Compound	Space group	System	Theory	Remark	Result
Cr1 Ir1 Ta2	No. 123	-1.2% biaxial strain in the (001) plane	PET-OMAD-S (machine-learned potential)	-	E_strained − E_unstrained 3.975 meV per atom; mean in-plane stress (negative in compression) -3.227 GPa
Cu2 Ga1 In1 Se4	No. 82	+1% uniaxial strain along [110]	r2SCAN+D3(BJ)-ATM	-	E_strained − E_unstrained 0.528 meV per atom; tension-positive uniaxial stress 0.738 GPa
Ba1 Ca1 Se4 Sr2	No. 65	-1.5% biaxial strain in the (010) plane	DFT-LDA	-	E_strained − E_unstrained 5.955 meV per atom; mean in-plane stress (negative in compression) -2.116 GPa
Ge7 Si1	No. 115	-1% uniaxial strain along [110]	DFT (PBEsol)	-	E_strained − E_unstrained 0.679 meV per atom; tension-positive uniaxial stress -0.963 GPa
Ca2 Cl3 O2	No. 12	-3% uniaxial strain along [100], other dimensions held	MACE-MPA-0 (machine-learned potential)	doubtful: it relaxed to a cell whose proportions differ from the given one's by over 8%	E_strained − E_unstrained 3.212 meV per atom; tension-positive uniaxial stress -1.590 GPa
Mg1 S4 Se2 Zn5	No. 156	+2% biaxial strain in the (0001) plane	MACE-MPA-0 (machine-learned potential)	-	E_strained − E_unstrained 6.428 meV per atom; mean in-plane stress (negative in compression) 2.279 GPa
In2GaP3	I-4m2	-1.5% biaxial strain in the (001) plane	r2SCAN meta-GGA	-	E_strained − E_unstrained 3.789 meV per atom; mean in-plane stress (negative in compression) -1.703 GPa
β-HfMo2O8	C2/c	+1% biaxial strain in the (001) plane	DFT (PBEsol)	-	E_strained − E_unstrained 1.538 meV per atom; mean in-plane stress (negative in compression) 1.887 GPa
H6 Na2 Pd1	No. 225	+3% uniaxial strain along [001]	optB88-vdW	-	E_strained − E_unstrained 0.638 meV per atom; tension-positive uniaxial stress 1.097 GPa
Al3 As1 Ga2 P4	No. 44	+2.4% biaxial strain in the (010) plane, other dimensions held	SevenNet-0 (machine-learned potential)	-	E_strained − E_unstrained 13.14 meV per atom; mean in-plane stress (negative in compression) 3.942 GPa
Na2LiRhH6	P-3m1	-0.8% biaxial strain in the (0001) plane	DFT (PBEsol)	-	E_strained − E_unstrained 0.317 meV per atom; mean in-plane stress (negative in compression) -0.524 GPa
SrPbHf2O6	Imm2	+2% uniaxial strain along [001], other dimensions held	r2SCAN meta-GGA	-	E_strained − E_unstrained 4.785 meV per atom; tension-positive uniaxial stress 5.316 GPa
ZnCd2Se3	P3m1	-3% uniaxial strain along [0001]	Stillinger-Weber (force field)	-	E_strained − E_unstrained 6.158 meV per atom; tension-positive uniaxial stress -2.562 GPa
PdO2	P63mc	+1% biaxial strain in the (0001) plane	PET-OMat-S+D3(BJ) (machine-learned potential)	-	E_strained − E_unstrained 2.423 meV per atom; mean in-plane stress (negative in compression) 3.357 GPa
SnSi3	Cmcm	-2.25% biaxial strain in the (100) plane, other dimensions held	r2SCAN meta-GGA	doubtful	E_strained − E_unstrained 12.95 meV per atom
rocksalt ZnO	No. 225	+1.5% biaxial strain in the (110) plane, other dimensions held	r2SCAN meta-GGA	-	E_strained − E_unstrained 5.802 meV per atom; mean in-plane stress (negative in compression) 6.091 GPa